First-principles data

| Compound | Symmetry | Functional | WF [eV] |
|---|---|---|---|
| GaZrRh2 (100) | I4/mmm, No. 139 | DFT (r2SCAN) | 4.1 |